First-principles data

PBEsol gives copper silver selenide in P4/nmm (uniaxial strain ∥ [110]: +1%) (remark: doubtful) a mean density of states in a window of roughly ±0.2 eV centred on E_F of 0.098 states/eV per atom.